Q: What does PBEsol+DMFT give for Ni$_{5}$In$_{3}$ [Cmmm, no. 65]?
A: The calculated E$_{gap}$ is 0.00 eV.

Q: What does HSE06 hybrid DFT give for Sr$_{2}$TeSe$_{5}$ [Cmm2, no. 35]?
A: The calculated E$_{gap}$ is 1.83 eV.

Task: estimate the HSE06 hybrid DFT result for a (100) film of SrInN (about 10 Å thick (on the ordered crystal's own axes), with Tl for the outermost In).
Answer: calculated E$_{gap}$ 0.00 eV

Task: estimate the HSE06 hybrid DFT result for NbRhAu [I4mm, no. 107].
Answer: calculated E$_{gap}$ 0.00 eV